First-principles data

compound & symmetry & system & functional & remark & defect formation energy [eV] \\
\hline
CaMg₁₄Zr & P-6m2, no. 187 & neutral magnesium vacancy (VMg) (next to 1 Ca, 10 Mg and 1 Zr), 32-atom cell, from the pure elements & PET-OMat-S (machine-learned potential) & - & 0.7 \\
BaIrRhCu & R3m, no. 160 & neutral copper vacancy (VCu), 32-atom cell, from the pure elements & PET-OMat-S (machine-learned potential) & - & 1.0 \\
KScIn₂Br₆ & R3, no. 146 & neutral indium vacancy (VIn) (site 1 of 2), 30-atom cell, from the pure elements & DFT (PBEsol) & - & 1.2 \\
RbK2SbBr6 & R3 & neutral K vacancy (site 1 of 2), 40-atom cell, from the pure elements & DFT (PBEsol) & - & 4.1 \\
double perovskite LiLa₂MoO₆ & - & neutral lithium vacancy (VLi), 40-atom cell, from the pure elements & r2SCAN+D3(BJ) & doubtful: it includes the strain energy of another functional's geometry & 2.9 \\
Sc₃Zn₂Ga & P-3m1, no. 164 & neutral zinc vacancy (VZn), 36-atom cell, from the pure elements & optPBE-vdW & doubtful: it includes the strain energy of another functional's geometry & 1.5 \\
La2Pt3InGe4 & P-4m2 & neutral La-on-Pt antisite (4-fold site), 30-atom cell, from the pure elements & optB88-vdW & doubtful: it includes the strain energy of another functional's geometry & 2.7 \\
ZrIn₂Ga & P4/mmm, no. 123 & neutral indium vacancy (VIn), 32-atom cell, from the pure elements & DFT-LDA & doubtful: it includes the strain energy of another functional's geometry & 1.0 \\